DFT (r2SCAN) gives Cr9Li2Si16 [P1] (close pair) a closest separation of the Li atom pair of 2.369 Å.